Simulation summary

LDA run on polar orthorhombic (Pca21) HfO2 with Ca on 3.12% of the cation sites and Mo on 3.12% of the cation sites, stress-free, one quasi-random Hf30CaMoO64 cell, single domain, axis 1 the long one and 3 along the polarization as counted from fluorite (remark: not checked against measurements) finished: d33 = -2.5 pm/V, d31 = -2.3 pm/V, d32 = -1.8 pm/V, d15 = -1.8 pm/V, d24 = 8.0 pm/V, effective piezoelectric coefficient d33,f of a clamped film along c = -3.84 pm/V
r2SCAN run on polar orthorhombic (Pca21) HfO2 with Sc on 12.5% of the cation sites and W on 6.25% of the cation sites, stress-free, one quasi-random Hf26Sc4W2O64 cell, single domain, axis 1 the long one and 3 along the polarization as counted from fluorite (remark: not checked against measurements) finished: d33 = -1.9 pm/V, d31 = -7.1 pm/V, d32 = -1.8 pm/V, d15 = -6.1 pm/V, d24 = 5.8 pm/V, effective piezoelectric coefficient d33,f of a clamped film along c = -4.03 pm/V
HSE06 run on HfO₂ (polar orthorhombic, No. 29) doped with Y on 3.12% of cation sites and F on 1.56% of anion sites, stress-free, one quasi-random Hf31YO63F cell, single domain, axis 1 the long one and 3 along the polarization as counted from fluorite (remark: not checked against measurements) finished: d33 = -1.6 pm/V, d31 = -3.8 pm/V, d32 = -1.5 pm/V, d15 = -3.4 pm/V, d24 = 5.4 pm/V, effective piezoelectric coefficient d33,f of a clamped film along c = -3.10 pm/V
LDA run on wurtzite GaN with Be on 25% of the cation sites and Ge on 25% of the cation sites, stress-free, one quasi-random Ga24Be12Ge12N48 cell, single domain (remark: the same calculation in r2SCAN+rVV10 missed its lab check) finished: d33 = 1.9 pm/V, d31 = -1.0 pm/V, d15 = -2.1 pm/V, effective piezoelectric coefficient d33,f of a clamped film along c = 1.49 pm/V
r2SCAN+rVV10 run on Y- and Mo-codoped o-HfO₂ (Pca2₁), Y at 12.5% and Mo at 6.25% of the cation sublattice, stress-free, one quasi-random Hf26Y4Mo2O64 cell, single domain, axis 1 the long one and 3 along the polarization as counted from fluorite (remark: not checked against measurements) finished: d33 = -2.7 pm/V, d31 = -5.0 pm/V, d32 = -1.9 pm/V, d15 = -3.9 pm/V, d24 = 7.4 pm/V, effective piezoelectric coefficient d33,f of a clamped film along c = -4.64 pm/V
LDA run on Zn₀.₆₇Mg₀.₃₃O (wurtzite), Ge content 4.17% of cation sites, compensating cation vacancies 4.17% of cation sites, stress-free, one quasi-random Zn28Mg16Ge2O48 cell, single domain (remark: the same calculation in r2SCAN+rVV10 missed its lab check) finished: d33 = 19.9 pm/V, d31 = -8.1 pm/V, d15 = -11.1 pm/V, effective piezoelectric coefficient d33,f of a clamped film along c = 10.26 pm/V